DFT results

With HSE, we obtain for CdZn5S6 (R3) (+3% uniaxial strain along [11-20]) a calculated band gap of 2.98 eV.
With vdW-DF-C09, we obtain for Sr2CPNIBr (Pm) (on the lattice of Ba2CPNIBr) a mean electron effective mass of 0.54 m_e.
With GGA-PBEsol, we obtain for triclinic V3Se4 (P-1) (+2.25% uniaxial strain parallel to [100]) a calculated band gap of 0.00 eV.
Calculations on NaCoRhF6 (P312) with GGA-PBEsol yield a largest spin moment on one atom of 2.612 μB and a median energy of the optical transitions of 6.891 eV.
Calculations on Mg4Nb2Se9 (P63/m) with r²SCAN yield a hole mass (harmonic mean over directions) of 0.447 m_e.
With PET-MAD-S 1.6 (machine-learned potential), we obtain for triclinic MgLi2SiS4 (P1) an energy relative to the I-42m order of 101.1 meV/atom.
Calculations on trigonal Hf3PtS8 (P-3m1) with PET-MAD-S 1.6+D3(BJ) (machine-learned potential) yield an elastic constant C44 of 10.97 GPa and a Poisson's ratio (Hill average) of 0.229.
Calculations on monoclinic ZnGa2SeTe3 (C2) with r²SCAN yield a mean electron effective mass of 0.22 m_e.
Calculations on monoclinic Ta2ReS6 (Cm) with r²SCAN+D3(BJ) yield a bulk modulus of 58 GPa.
With SCAN+rVV10, we obtain for monoclinic Na2PbI4 (P2/m) (remark: doubtful: it includes the strain energy of another functional's geometry) an energy relative to the Cmmm order of 38.30 meV/atom.
Calculations on monoclinic C7H3F2N (P2_1/m) (under 4 GPa) with rVV10 (remark: without LO-TO splitting) yield a highest zone-center phonon frequency of 3209 cm-1.
With r²SCAN, we obtain for CuBS2 (I-42d) (+0.8% biaxial strain in the (100) plane) an energy relative to the unstrained cell of 0.991 meV/atom and a mean in-plane stress, positive in tension of 1.493 GPa.
With r²SCAN, we obtain for Pb5S2SeTe2 (I4mm) (+0.8% biaxial strain in the (110) plane) a volume of 31.7 Å³/atom.
With r²SCAN, we obtain for rhombohedral CuCrTe2 (R-3m) (under 4 GPa) a volume of 25.5 Å³/atom.
Calculations on CaAu2 (P6/mmm) with GGA-PBEsol (remark: doubtful) yield a mean Fermi velocity of 8.801 10⁵ m/s.
With r²SCAN, we obtain for tetragonal Ba4As2O (I4mm) a bulk modulus of 40 GPa.